compound; case; theory; remark; Hf 4f7/2 core ionization energy (relative to the vacuum level of the surface with no adsorbate, calibrated using one experimental peak) [eV]
clean m-HfO2(001); "surface Hf atom (bonded to 5 O, and to O of the adsorbate; 0.7 Å below the adsorbate-free surface's top heavy atom) beside reacted MoO2Cl2 (split into ClMoO2 (on Hf and O) and Cl (on Hf)), θ = 0.95 nm⁻²"; HSE06 ΔSCF on r²SCAN+rVV10 geometries; "its lab check passed, but had no case like this; the surface is metastable, as it has a lower form; its calibration, in a metal, may not carry over; other products may be lower; less sure for a transition metal in a compound"; 21.98
α-cristobalite SiO2(101) surface with 4.9 single silanol groups per nm²; "Hf atom (in a molecule with no bond to the surface; bonded to 4 N) of intact adsorbed Hf(NEtMe)4, θ = 0.61 nm⁻²"; PBEsol ΔSCF on r²SCAN+rVV10 geometries; "its lab check passed, but had no case like this; its calibration, in a metal, may not carry over; at best metastable, as a reacted form is lower; less sure for a transition metal in a compound"; 20.06